Computed values

Formula	Space group	Case	Theory	Remark	Result
gaseous ZnH(OEt)	-	-	PBE0-D3(BJ)	-	Zn-H internuclear separation (center-ligand) 1.495 Å; Zn-O internuclear separation (center-ligand) 1.762 Å; IAO atomic charge at the Zn centre 1.20 e; Bader charge of the central Zn atom 0.94 e
theta-Al₂O₃	-	nitrogen–fluorine complex (N_O–F_O), global-minimum configuration found for each charge state	r²SCAN	the supercell may bias an open shell's anisotropy; not checked against measurements	lowest principal value of the defect elastic dipole, q = +1, Fermi energy at the valence-band maximum (expansion positive) 2.0 eV; intermediate principal component of the defect elastic dipole in charge state +1, Fermi energy at the valence-band maximum, positive for a defect that expands the host 4.8 eV; elastic dipole tensor, max. principal value (q = +1, EF at VBM, > 0 for expansion) 8.1 eV
gaseous MoO2Cl2(OH2)	-	name: aquadichlorodioxomolybdenum	binary-encounter-Bethe (BEB) theory on Hartree-Fock orbitals with an ωB97M-V threshold	not checked against measurements; Hartree-Fock's electronic state may differ from DFT's	total electron-impact ionization cross section at 12 eV 0.0462 Å²; total electron-impact ionization cross section at 15 eV 0.880 Å²; total electron-impact ionization cross section at 20 eV 3.64 Å²; total electron-impact ionization cross section at 30 eV 8.11 Å²; total electron-impact ionization cross section at 50 eV 12.3 Å²; total electron-impact ionization cross section at 70 eV 13.6 Å²
interstitial H near the interface of SiO₂ on Si₀.₇₅Ge₀.₂₅(110) strained to Si	-	amorphous SiO₂ layer, 5.2 Å away from interface 2, bonded to 1 oxygen when the charge is +1 and to 1 silicon when it is -1	HISS	one site in one model; a metastable level in HSE06; its depth differs with its charge; the same calculation in HSE06 missed its lab check	(0/-1) charge transition level above the VBM of Si₀.₇₅Ge₀.₂₅ 0.68 eV
the gas-phase dissociative electron attachment e⁻ + InCl2(dmae) → InCl2⁻ + dmae	-	dmae: 2-dimethylaminoethoxo	r²SCAN-D4//ωB97X-D3(BJ)	not checked against measurements	0 K thermochemical limit for the reaction 0.37 eV
bare Ru(0001) substrate	-	ordered monolayer of the carboxylic acid C13H10O2 (R-COOH → RCOO* + ½ H2, R = biphenyl-4-yl), Γ = 4.54 molecules nm⁻², 2/cell	rev-vdW-DF2	-	mean count of surface attachment bonds 2 per molecule; average O–Ru bond length (molecule–surface) 2.09 Å
elementary step CHOH* + * → CH* + OH* on Si-terminated Mo₅Si₃(110)	-	-	harmonic transition-state theory on optB88-vdW//rev-vdW-DF2	the same calculation in rev-vdW-DF2 missed its lab check on barriers	log10 of the forward rate coefficient in s⁻¹ at 200 °C 13.0; log10 of the forward rate coefficient in s⁻¹ at 300 °C 13.0; log10 of the forward rate coefficient in s⁻¹ at 400 °C 13.1; log10 kb (s⁻¹ per site, unit coverages) at 300 °C -0.6
dissociative electron capture by gaseous HOCl to give ClO⁻ and atomic hydrogen	-	-	B2GP-PLYP-D3(BJ)//ωB97X-D3(BJ)	not checked against measurements	0 K thermochemical limit for the reaction 1.70 eV
non-crystalline In–Ga–Zn oxide with [In]:[Ga]:[Zn] = 1:3:2	-	O atom (bonded to 1 In and 2 Ga; 2.18 Å from the defect) at interstitial H (charge +1; as a hydroxyl; nearest metals Ga at 2.4 Å, Zn at 2.5 Å, Ga at 2.9 Å, In at 3.0 Å and In at 3.0 Å)	r²SCAN	such values missed their lab check; a learned potential made the glass	¹⁷O QCC (C_Q) 4.80 MHz; quadrupolar asymmetry parameter ηQ 0.16
GaAs	F-43m	cleavage through a sheet of interstitial H in the (110) plane, 8.8 H per nm² or 2 per primitive cell of the plane, neutral cell, cut between atomic planes 2.00 Å apart, with Ga and As outermost on both sides	r²SCAN+rVV10 on r²SCAN geometries	not checked against measurements; the guests' form in the crystal is probably only metastable	E_seg per H atom (bulk → relaxed cleavage surface, negative values weaken cohesion) -0.65 eV; relative change in relaxed work of separation with respect to the pure crystal -53.6 %; ideal work of separation to form two relaxed surfaces 0.791 J m-2
gas-phase reaction MoCl4(OiPr) → MoCl4 + OiPr	-	-	PBE0-D3(BJ)	-	R(Mo-O_LG) in the reactant, LG = leaving group 1.767 Å; Wiberg-Mayer bond order to the leaving group (total) 1.23; relaxed force constant of the breaking bond 472 N/m; q_Bader(LG), reactant (LG = leaving group) -0.29 e; unrelaxed electronic dissociation energy 401 kJ mol⁻¹
amorphous In-Ga-Zn oxide (In:Ga:Zn = 2:1:2)	-	Ga atom (neighbours O at 1.80, 1.83 and 1.84 Å; nearest metal Zn at 3.08 Å; 1.89 Å from the defect) at an O vacancy (charge +1; the missing O was bonded to 2 Ga and 1 Zn; nearest metals Ga at 1.6 Å, Ga at 1.9 Å, Zn at 2.1 Å, Zn at 3.0 Å and In at 3.2 Å)	LAK on r²SCAN geometries	a learned potential made the glass; this form is never the stable one in HSE06	s-projected atomic spin population (PAW sphere) 0.015 electrons; p-projected spin density integrated over the atomic PAW sphere 0.037 electrons; d-projected spin population within the atomic PAW sphere 0.012 electrons
InGaZnO4	P2/m	S on O's site, with its cations ordered, on the O site with 2 Ga + 2 Zn neighbours at a mean 2.03 Å, net spin 1 μB at charge +1 and 0 μB at charge 0, in a metastable form at charge 0	DD-r²SCAN	one charge is never the lowest (negative U); such barriers missed their lab check, and real ones can be far lower	classical electron-capture energy barrier from the crossing of the configuration-coordinate curves, initial charge +1 0.89 eV; Marcus barrier height for electron trapping at the defect with charge +1 1.21 eV; hole capture barrier Eb (classical, CCD, initial charge state q = 0) 0.18 eV; activation barrier for capture of a hole at charge 0, Marcus model 0.10 eV
clean cobalt (0001) surface	-	reaction Hf(NMe2)4 → C8H23HfN4* + H* (by C-H scission; Hf(NMe2)4 = tetrakis(dimethylamido)hafnium) at a full inhibitor layer of acetylacetone (enol) (bound by Hacac → C5H7O2* + ½ H2; 2.7 per nm²), 1.47 nm² supercell, gas pressure 10 Pa	transition-state theory on r²SCAN+rVV10	not checked against measurements; from a constrained structure, not a true saddle; the inhibitors move aside, over an unknown barrier; with estimated vibrations	Arrhenius activation energy of the reaction from the adsorbed state at 250 °C 1.91 eV; log10 of the prefactor of the reaction from the adsorbed state in s⁻¹ at 250 °C 9.9; log10 of the first-order rate constant for reaction of the adsorbed species, in s⁻¹, at 250 °C -8.5; lg of the reactive collision probability at the surface at 250 °C -21.4
the reaction C2H5* + O* → C2H4* + OH* on Mo(111)	-	-	rev-vdW-DF2	not checked against measurements	reaction energy at infinite separation of the adsorbed species 0.24 eV
isolated neutral C–K diatomic system	-	lowest-energy electronic solution found, vs. two non-interacting atoms	scalar-relativistic ωB97M-V	not checked against measurements	interatomic potential at 0.8 Å 73.05 eV; interatomic potential at 0.9 Å 43.49 eV; interatomic potential at 1 Å 26.38 eV; interatomic potential at 1.1 Å 16.49 eV; interatomic potential at 1.2 Å 10.71 eV; interatomic potential at 1.3 Å 7.211 eV
polar orthorhombic (Pca21) Hf₀.₅Zr₀.₅O₂ with C on 3.12% of the cation sites	-	unstressed, one Zr₁₆Hf₁₅CO₆₄ SQS, uniform polarization inversion, SA-type oxygen displacement across the cation planes, Pbcm structure on the path	r²SCAN+rVV10	-	volume per cation site (TS) 33.02 Å3; computed band-gap energy (at the transition state) 3.82 eV
beta-Ga2O3	C2/m	vacancy of Ga, on the Ga site with 4 O neighbours at a mean 1.84 Å, net spin 1 μB at charge -2 and 0 μB at charge -3, in a metastable form at charge -3	DD-r²SCAN	one charge is never the lowest (negative U); an unsure charge correction	(3-/2-) thermodynamic transition level above the valence band edge 3.21 eV; (3-/2-) thermodynamic transition level below the conduction band edge 2.33 eV
one Ca adatom on free-standing monolayer 1H-MoS₂ with a 21.8° pentagon/heptagon tilt grain boundary (S-S bonded)	-	activated state for permeation through the membrane	r²SCAN+rVV10	-	E_def of the sheet 3.42 eV
fcc Rh Σ9 (221)[11̄0] symmetrical tilt grain boundary containing Ti	-	solute concentration per unit boundary area: 1.15 nm⁻²	RPBE	the same calculation in r2SCAN missed its lab check	segregation energy at the most stable site, relative to the most stable site in bulk Rh (negative = bound) -0.16 eV
ZrB₂	P6/mmm, #191	shear displacement of 1/3[21̄1̄0] across the (011̄1) slip plane, slip between atomic layers separated by 1.45 Å	RPBE on r²SCAN geometries	not checked against measurements	unstable stacking fault energy γ_usf with in-plane relaxation also allowed 2834 mJ/m²
adlayer of ScCp on Sc/Si-terminated ScSi(010) (axes c < a < b)	-	in-plane cell area 1.6 nm²	optB88-vdW//rev-vdW-DF2	not checked against measurements	mean formation energy per adsorbate at 0.6 per nm², against Sc(s), CH₄(g) and H₂(g) 4.45 eV; mean formation energy per adsorbate at 2.5 per nm², against Sc(s), CH₄(g) and H₂(g) 3.73 eV; mean formation energy per adsorbate at 3.1 per nm², against Sc(s), CH₄(g) and H₂(g) 3.69 eV; mean formation energy per adsorbate at 3.8 per nm², against Sc(s), CH₄(g) and H₂(g) 3.75 eV; mean formation energy per adsorbate at 4.4 per nm², against Sc(s), CH₄(g) and H₂(g) 3.88 eV
gas-phase reaction IrCp(C2H4)2 → IrCp(C2H4) + C2H4	-	-	ωB97M(2)//PBE0-D3(BJ)	not checked against measurements	BDE at 298 K 217.7 kJ mol⁻¹
Al at the coincidence interface of Mo(110) with bcc Ta(110)	-	substituting for Mo 1.3 Å from the interface plane, one solute atom per 0.63 nm², matched at 9:8 surface cells, rotated by 19.5°, Ta strained by 1.1% and 1.1%	r²SCAN	not checked against measurements; an idealized interface, with no sites tried inside the Ta; an atom of the conductor has entered the other material	segregation energy from substitutional solution in bulk molybdenum (negative when the solute is bound) 0.13 eV